Simulation summary

Formula; Symmetry; System; Functional; Remark; M_tot per cell [Bohr magnetons]; max. atomic spin moment m_s [Bohr magnetons]
ScIn₄GaN₆; P3, trigonal; neutral In monovacancy (site 1 of 2), supercell size: 36 atoms; GAM; -; 3.001; 0.585
LaLuTa₂O₈; P2, monoclinic; W incorporated on the Ta sublattice (site 2 of 2), 1 of 4 replaced; BLYP; -; 1; 0.647
Ca₂MnSbO₆; C2/m, monoclinic; neutral Ca-on-Sb antisite defect, supercell size: 40 atoms; AM05; not the ground state; 13; 2.964
LiFeSiO₄; Pc, monoclinic; Ni incorporated on the Li sublattice, 1 of 4 replaced; r²SCAN; -; 21; 3.884
γ-Ba₄Ta₂O₉; P6₃/m, hexagonal; Cd incorporated on the Ta sublattice, 1 of 4 replaced; GGA-PBEsol; -; 3; 0.560
Zn₃Ta₂O₈; C2/c, monoclinic; Zr incorporated on the Ta sublattice, 1 of 4 replaced; GGA-PBEsol; doubtful: the moment doesn't fit the electron count, so bands are partly filled on this k-mesh; 0.894; 0.116
Sr₂AsCl; R3̄m, rhombohedral; neutral As-on-Cl antisite defect, supercell size: 28 atoms; GGA-PBEsol; doubtful: the moment doesn't fit the electron count, so bands are partly filled on this k-mesh; 1.408; 0.327
α-boron; -; Fe on a lattice site (6-fold site), 1 of 48 replaced; GGA-PBEsol; doubtful: the moment doesn't fit the electron count, so bands are partly filled on this k-mesh; 0.790; 0.441
ordered BeS₀.₅Se₀.₅; P4̄m2, tetragonal; As incorporated on the S sublattice, 1 of 16 replaced; TASK; -; 1; 0.262
hexagonal sodium phosphide; P6₃/mmc, hexagonal; neutral Na monovacancy (9-fold site), supercell size: 24 atoms; BLYP; -; 0.985; 0.271
orthorhombic zinc silicon nitride; -; Sb incorporated on the Zn sublattice, 1 of 8 replaced; GAM; -; 1; 0.273
strontium tungstate; C2/c, monoclinic; Lu incorporated on the Sr sublattice, 1 of 4 replaced; GGA-PBEsol; doubtful: the cell isn't fully relaxed; 0.708; 0.194